Computed values

[WC] La2Pt3Ag3 [Amm2]: D(E) averaged from about 0.2 eV below to about 0.2 eV above EF = 0.485 states/eV per atom
[PBEsol] trigonal CoNi3Sn2 [P-3m1, trigonal], -3.6% biaxial strain in the (0001) plane: D(E) averaged from about 0.2 eV below to about 0.2 eV above EF = 0.641 states/eV per atom, E_strain = 47.13 meV atom⁻¹, average in-plane stress (σxx + σyy)/2 (tensile > 0) = -15.84 GPa
[TM] alpha-ThSi2-type LaSi2: D(E) averaged from about 0.2 eV below to about 0.2 eV above EF = 0.504 states/eV per atom
[LDA] monoclinic CoCu5 [C2/m, monoclinic], on the lattice of CoNi5: D(E) averaged from about 0.2 eV below to about 0.2 eV above EF = 0.829 states/eV per atom, spin polarization around the Fermi energy = -50.49 %, maximum local spin moment = 0.815 μ_B
[HISS] monoclinic NiNb2S4Se2 [C2/m, monoclinic], +2.4% shear strain between [001] and [010]: D(E) averaged from about 0.2 eV below to about 0.2 eV above EF = 0.111 states/eV per atom
[r2SCAN] rhombohedral Gd2Rh3Al [R-3m, rhombohedral]: D(E) averaged from about 0.2 eV below to about 0.2 eV above EF = 0.419 states/eV per atom, spin polarization around the Fermi energy = 12.00 %, maximum local spin moment = 7.126 μ_B
[r2SCAN] D019 Ti3In, +0.5% uniaxial strain along [1-100]: D(E) averaged from about 0.2 eV below to about 0.2 eV above EF = 0.866 states/eV per atom, E_strain = 0.092 meV atom⁻¹, uniaxial stress (tension positive) = 0.620 GPa
[PBEsol+SOC] Ni3Mg [I4/mmm] (remark: doubtful: the average over energy may be far from the value at the Fermi level itself, and can even change the other way): D(E) averaged from about 0.2 eV below to about 0.2 eV above EF = 1.236 states/eV per atom
[SCAN] tetragonal BaSrAu2S2Br2 [P4mm, tetragonal]: D(E) averaged from about 0.2 eV below to about 0.2 eV above EF = 0.424 states/eV per atom
[PBEsol] W3Pt2 [P63/mmc]: D(E) averaged from about 0.2 eV below to about 0.2 eV above EF = 1.184 states/eV per atom
[r2SCAN+rVV10] orthorhombic FeTi2Si2 [Immm, orthorhombic], +3% shear strain between [001] and [010]: D(E) averaged from about 0.2 eV below to about 0.2 eV above EF = 0.685 states/eV per atom
[LAK] A15 Mo3Ge [Pm-3n], at 4.5 GPa: D(E) averaged from about 0.2 eV below to about 0.2 eV above EF = 0.473 states/eV per atom
[r2SCAN] orthorhombic Ti5VSn2O2 [Amm2, orthorhombic]: D(E) averaged from about 0.2 eV below to about 0.2 eV above EF = 0.646 states/eV per atom
[PBEsol] Ag5Al4 [P-1]: D(E) averaged from about 0.2 eV below to about 0.2 eV above EF = 0.207 states/eV per atom
[r2SCAN] monoclinic CaIr2In2 [P2_1/m, monoclinic]: D(E) averaged from about 0.2 eV below to about 0.2 eV above EF = 0.479 states/eV per atom, relative energy E_rel (reference: Fmmm structure) = 51.90 meV atom⁻¹
[r2SCAN] tetragonal ordered Sn0.25Ge0.75 [I-42d, tetragonal]: D(E) averaged from about 0.2 eV below to about 0.2 eV above EF = 0.007 states/eV per atom
[HSE06] trigonal NbWSi2C4 [P3m1, trigonal]: D(E) averaged from about 0.2 eV below to about 0.2 eV above EF = 0.238 states/eV per atom
[PBEsol] monoclinic Ag2SnSbSe4 [P2/m, monoclinic], on the lattice of Ag2SnSbTe4: D(E) averaged from about 0.2 eV below to about 0.2 eV above EF = 0.279 states/eV per atom
[OFR2] monoclinic Cs4PtO4 [C2/m, monoclinic], +1.5% biaxial strain in the (001) plane: D(E) averaged from about 0.2 eV below to about 0.2 eV above EF = 1.366 states/eV per atom
[r2SCAN+rVV10] rhombohedral NbSnPtTe6 [R3, rhombohedral]: D(E) averaged from about 0.2 eV below to about 0.2 eV above EF = 0.436 states/eV per atom
[PBEsol] tetragonal MnPtPdNi5 [P4/mmm, tetragonal]: D(E) averaged from about 0.2 eV below to about 0.2 eV above EF = 1.475 states/eV per atom, spin polarization around the Fermi energy = -23.85 %, maximum local spin moment = 3.107 μ_B, orbital magnetic moment of the most magnetic element = 0.006 μ_B
[OFR2] TaWIrNi5 [Amm2]: D(E) averaged from about 0.2 eV below to about 0.2 eV above EF = 0.675 states/eV per atom
[BEEF-vdW] rhombohedral VFe5Al2 [R-3m, rhombohedral] (remark: doubtful): D(E) averaged from about 0.2 eV below to about 0.2 eV above EF = 0.596 states/eV per atom, spin polarization around the Fermi energy = 35.00 %, maximum local spin moment = 2.368 μ_B
[PBEsol] cubic Y6In2N [Fm-3m, cubic] (remark: doubtful): D(E) averaged from about 0.2 eV below to about 0.2 eV above EF = 0.678 states/eV per atom